Simulation summary

| compound | space group | method | shear elastic modulus [GPa] | Young's modulus of elasticity [GPa] | observed |
|---|---|---|---|---|---|
| vanadium gallium carbide (V<sub>2</sub>GaC) | P6<sub>3</sub>/mmc | DFT-r2SCAN | 133 | 322 | - |
| dilithium tetrafluoroberyllate (Li<sub>2</sub>BeF<sub>4</sub>) | Fd-3m | r2SCAN+rVV10 | 59 | 145 | - |
| AlN<sub>3</sub>Ti<sub>4</sub> MAX phase | - | DFT-r2SCAN | 164 | 391 | shear modulus 127 GPa (polycrystal, under 1 vol% TiN), Young's modulus 310 GPa (polycrystal, under 1 vol% TiN) |
| MnCo2B | Cm | DFT-r2SCAN | 104 | 262 | - |
| cobaltous oxide (CoO) | Ama2 | r2SCAN+U | 68 | 181 | CoO (cubic, Fm-3m): shear modulus 71.3 GPa (single crystal, 298 K, Hill average from single-crystal moduli), Young's modulus 186 GPa (293 K, polycrystal average from single-crystal data) |
| Ba3Nb2Mo2O12 | Fdd2 | DFT-r2SCAN | 106 | 263 | - |
| lithium copper nickel oxide (LiCuNi<sub>3</sub>O<sub>8</sub>) | R-3m | r2SCAN+U | 49 | 122 | - |
| Ti3Mo2C3N2 | P63/mmc | DFT-r2SCAN | 223 | 541 | - |
| CaBi2SnO8 | C2/m | DFT-r2SCAN | 69 | 179 | - |
| MnPd2 | P-3m1 | DFT-r2SCAN | 55 | 147 | - |
| lanthanum yttrium cobalt carbide (LaYCo<sub>2</sub>C<sub>2</sub>) | P4<sub>2</sub>/mcm | DFT-r2SCAN | 46 | 123 | - |
| Mo2ReO8 | C2/m | r2SCAN+U | 28 | 68 | - |
| titanium manganese silicide (TiMnSi) | Pnma | DFT-r2SCAN | 99 | 237 | - |
| marcasite-type manganese diantimonide | - | DFT-r2SCAN | 31 | 78 | - |
| magnesium hafnium vanadium nitride (Mg<sub>4</sub>Hf<sub>3</sub>V<sub>2</sub>N<sub>9</sub>) | C2/m | DFT-r2SCAN | 162 | 385 | - |
| Hf-Os-Au compound Hf<sub>4</sub>Os<sub>3</sub>Au | Im-3m | DFT-r2SCAN | 92 | 240 | - |
| lithium silver aluminum telluride (LiAgAl<sub>2</sub>Te<sub>4</sub>) | Pc | r2SCAN+rVV10 | 15 | 41 | - |
| rock-salt scandium monoantimonide | - | DFT-r2SCAN | 41 | 103 | - |
| barium manganese arsenide (BaMn<sub>2</sub>As<sub>2</sub>) | I4/mmm | DFT-r2SCAN | 30 | 74 | - |
| Fe-Pt-Cu compound FePt<sub>2</sub>Cu | I4/mmm | DFT-r2SCAN | 84 | 223 | - |
| W-Mo-Mn compound W<sub>3</sub>Mo<sub>4</sub>Mn | Im-3m | DFT-r2SCAN | 122 | 318 | - |
| lanthanum manganese antimonide (LaMn<sub>4</sub>Sb<sub>12</sub>) | Im-3 | DFT-r2SCAN | 30 | 74 | - |
| sodium hexafluorohafnate(IV) (Na<sub>2</sub>HfF<sub>6</sub>) | P-31m | DFT-r2SCAN | 26 | 66 | - |
| Ga<sub>2</sub>H<sub>4</sub>Li<sub>2</sub>Sc<sub>2</sub>Ti | I4/mmm | DFT-r2SCAN | 49 | 115 | - |